one-shot HSE06 on r2SCAN+rVV10 orbitals and geometries gives an unsupported 6-cation-layer HfO2 (110) slab cleaved from the tetragonal P42/nmc phase (top and bottom surfaces each with 2 HF added per 26 Å², Miller indices of the 3.6 × 3.6 × 5.2 Å cell) (remark: not checked against measurements; it may have no barrier to the lower form; only metastable) a surface energy γ (mean of both faces, relative to the crystal and free HF at 0 K) of -1.0 J/m2 and an E − E_ref (ref.: bulk monoclinic P21/c with isolated HF at 0 K) of -103.6 meV per cation.

one-shot HSE06 on r2SCAN+rVV10 orbitals and geometries predicts that a freestanding (011)-oriented ZrO2 thin film 12 cation layers thick, cut from the ferroelectric orthorhombic Pca2_1 phase (spontaneous polarization along c, positive termination takes up 1 OH⁻ and negative termination 1 H⁺, both per 38 Å²) (remark: not checked against measurements) has a surface energy γ (mean of both faces, relative to the crystal and free H2O at 0 K) of 1.1 J/m2, an E − E_ref (ref.: bulk monoclinic P21/c with isolated H2O at 0 K) of 269.7 meV per cation and a total energy of the corresponding bulk phase relative to the bulk m-phase (P21/c) of 62.4 meV per cation.